Calculated properties

compound, symmetry, method, interband ε2 (3 eV), interband ε2 (5 eV)
orthorhombic Mg₃Ga₄Al, "Pmma, orthorhombic", r²SCAN, 9.7, 1.7
orthorhombic Mg₃Zn₂Ga₉, "Immm, orthorhombic", r²SCAN, 15, 2.7